Calculated properties

formula, space group, case, expt., functional, result
Nb8Fe, Fmmm, -, -, DFT (r2SCAN), mass density 8.53 g/cm^3; energy relative to competing phases 55 meV per atom; cohesive energy of the solid 6.19 eV per atom; density of states at the Fermi level 1.07 per eV per atom
Cs3SbI, C2/m, -, -, r2SCAN+rVV10, mass density 4.04 g/cm^3; energy relative to competing phases 38 meV per atom; cohesive energy of the solid 2.37 eV per atom
V4Cr5, I4/mmm, -, -, DFT (r2SCAN), mass density 6.73 g/cm^3; energy relative to competing phases 55 meV per atom; cohesive energy of the solid 3.96 eV per atom; density of states at the Fermi level 0.94 per eV per atom
Zr6Cu16Al7, Fm-3m, -, -, DFT (r2SCAN), mass density 6.97 g/cm^3; energy relative to competing phases -35 meV per atom; cohesive energy of the solid 4.58 eV per atom; density of states at the Fermi level 0.39 per eV per atom
TiNbP, Pnma, no spin, -, r2SCAN+rVV10, mass density 6.39 g/cm^3; cohesive energy of the solid 6.20 eV per atom; density of states at the Fermi level 0.349 per eV per atom
zirconium nitride fluoride, R-3m, -, -, DFT (r2SCAN), mass density 5.83 g/cm^3; energy relative to competing phases 40 meV per atom; cohesive energy of the solid 6.58 eV per atom
Rb3MnBr5, I4/mcm, -, -, DFT (r2SCAN), mass density 3.64 g/cm^3; energy relative to competing phases 3 meV per atom; cohesive energy of the solid 3.11 eV per atom
chalcopyrite copper indium sulfide, I-42d, -, density = 4.73 g/cm³ (tetragonal), DFT (r2SCAN), mass density 4.75 g/cm^3; energy relative to competing phases -43 meV per atom; cohesive energy of the solid 3.68 eV per atom
Mn2Fe3Al3, Immm, -, -, DFT (r2SCAN), mass density 5.66 g/cm^3; energy relative to competing phases 63 meV per atom; cohesive energy of the solid 4.10 eV per atom; density of states at the Fermi level 0.48 per eV per atom
Pd8Ge2Te, C2/m, -, -, DFT (r2SCAN), mass density 10.64 g/cm^3; energy relative to competing phases 9 meV per atom; cohesive energy of the solid 4.29 eV per atom; density of states at the Fermi level 0.33 per eV per atom
Sc3HfTa2N6, Cmcm, -, -, DFT (r2SCAN), mass density 9.60 g/cm^3; energy relative to competing phases 37 meV per atom; cohesive energy of the solid 7.16 eV per atom; density of states at the Fermi level 0.21 per eV per atom
YMg3V4O12, R3, no spin, -, DFT (r2SCAN), mass density 4.72 g/cm^3; cohesive energy of the solid 5.92 eV per atom; density of states at the Fermi level 0.393 per eV per atom